{"formula": "cubic carborundum (SiC)", "sg": "F-43m", "case": "struck C lattice atom, E_PKA = 46.9 eV, single run, coordination 4 Si, 184-atom box, 0 K, recoil angle ≈3° to [-1-1-1] and 3° to a PKA-to-neighbor bond vector, impact parameter b = 0.1 Å for Si 1.9 Å ahead", "xc": "r2SCAN molecular dynamics", "time of the highest potential energy [fs]": 53.0, "distance of the struck atom from its site (at the highest potential energy) [Å]": 1.85, "closest C-C approach in the cell [Å]": 1.41, "closest C-Si approach in the cell [Å]": 1.01, "closest Si-Si approach in the cell [Å]": 1.90}